Within PBE, Cu3 Sr1 Zn2 in P6/mmm, No. 191 (remark: doubtful: it includes the strain energy of another functional's geometry) is found to have an E_f of -0.12 eV/atom.
The (1 1 1) surface plane of fluorite-type LuH2 in Fm-3m, No. 225 (11.6 Å thick layer) was studied in PBE+D3 (remark: doubtful: it includes the strain energy of another functional's geometry), where its surface energy equals 1.24 J m-2.